Computed values

Calculations on CoScCl6 [C2] with r2SCAN+U+rVV10 yield an effective hole mass 3° away from the [101] direction of 1.6 mₑ, a mh* (∥ b) of 3.4 mₑ and an effective hole mass 4° away from the [10−1] direction of 20 mₑ.
Calculations on Ag3CuS2 [I41/a, tetragonal] with DFT-r2SCAN yield a mh* (ab plane) of 1.2 mₑ and a hole eff. mass (c direction) of 1.5 mₑ.
With DFT-r2SCAN, we obtain for Li2Hg(HF2)F4 [C2/m] an effective hole mass 21° away from the [101] direction of 2.9 mₑ and a mh* (∥ b) of 4.6 mₑ.
With DFT-r2SCAN, we obtain for CuIrTaO6 [P42nm, tetragonal] a mh* (ab plane) of 3.8 mₑ and a hole eff. mass (c direction) of 6.8 mₑ.
With r2SCAN+rVV10, we obtain for Rb2BeCl4 [P21/m, monoclinic] a mh* (∥ b) of 0.73 mₑ and a mh* along a of 31 mₑ.
Calculations on C20H6F10N2 [P-1, triclinic] with r2SCAN+rVV10 yield an effective hole mass 24° away from the [110] direction of 2.0 mₑ and a hole band mass in a direction inclined at 5° to [001] of 14 mₑ.
Calculations on ordered Cs0.5Li0.5DyS2 [Cmcm, orthorhombic] with r2SCAN+rVV10 yield a hole eff. mass (c direction) of 0.86 mₑ, a mh* along a of 1.7 mₑ and a mh* (∥ b) of 3.5 mₑ.
With r2SCAN+U, we obtain for CaMn2O6 [C2/m, monoclinic] a hole effective mass at 15° from the c* axis of 6.1 mₑ, a hole effective mass at 15 degrees from the crystallographic a direction of 13 mₑ and a mh* (∥ b) of 18 mₑ.
With r2SCAN+rVV10, we obtain for (ClO2)SbF6 [P2/c, monoclinic] a hole effective mass at 2 degrees from the crystallographic a direction of 7.4 mₑ, a mh* (∥ b) of 21 mₑ and a hole effective mass at 2° from the c* axis of 44 mₑ.
Calculations on La3SbO7 [Cmcm, orthorhombic] with DFT-r2SCAN yield a mh* (∥ b) of 1.1 mₑ, a mh* along a of 2.9 mₑ and a hole eff. mass (c direction) of 5.5 mₑ.
With r2SCAN+U+rVV10, we obtain for CrV2Cl6 [P-1, triclinic] an effective hole mass 26° away from the [1−10] direction of 1.8 mₑ.
Calculations on Pb2ScInBr8 [P2/m, monoclinic] with r2SCAN+rVV10 yield a mh* (∥ b) of 0.36 mₑ, an effective hole mass mh parallel to [10−1] of 1.1 mₑ and an effective hole mass 4° away from the [101] direction of 5.5 mₑ.
Calculations on RbCeCr2O8 [C2/m] with r2SCAN+U yield a mh* (∥ b) of 2.5 mₑ.
With r2SCAN+U+rVV10, we obtain for CrGe2F6 [C2/c] a hole effective mass at 2 degrees from the crystallographic a direction of 30 mₑ.
Calculations on BaSrPdO3 [C2/m, monoclinic] with DFT-r2SCAN yield a mh* (∥ b) of 1.1 mₑ and a hole eff. mass (c direction) of 2.8 mₑ.
Calculations on Na2RuO3 [C2/c, monoclinic] with DFT-r2SCAN yield a mh* (∥ b) of 4.7 mₑ and a mh* along a of 10 mₑ.
Calculations on CaEu2B10O19 [C2, monoclinic] with DFT-r2SCAN yield a hole effective mass at 7° from the c* axis of 3.4 mₑ and a hole effective mass at 7 degrees from the crystallographic a direction of 38 mₑ.
Calculations on ilmenite-type ZnSnO3 [R-3, rhombohedral] with DFT-r2SCAN yield a mh* (ab plane) of 4.7 mₑ and a hole eff. mass (c direction) of 2.2 mₑ.
Calculations on BaTa2O3(AsO4)2 [R-3m, rhombohedral] with DFT-r2SCAN yield a mh* (ab plane) of 3.7 mₑ and a hole eff. mass (c direction) of 3.1 mₑ.
With r2SCAN+U+rVV10, we obtain for Na2Mn2(C2O4)(SO3)2·2H2O [C2/c] a mh* (∥ b) of 14 mₑ and a hole eff. mass (c direction) of 19 mₑ.
Calculations on FeF6 [C2/c, monoclinic] with r2SCAN+U+rVV10 yield a mh* (∥ b) of 25 mₑ and a hole eff. mass (c direction) of 39 mₑ.
With DFT-r2SCAN, we obtain for Ca4Ru2O9 [P21/c] a hole eff. mass (c direction) of 3.5 mₑ, a mh* (∥ b) of 4.2 mₑ and a mh* along a of 32 mₑ.
With r2SCAN+U, we obtain for FeAmTeO6 [P-31c, trigonal] a mh* (ab plane) of 16 mₑ and a hole eff. mass (c direction) of 11 mₑ.
With DFT-r2SCAN, we obtain for Rb2AgLuF6 [I4/m] a mh* (ab plane) of 3.1 mₑ and a hole eff. mass (c direction) of 25 mₑ.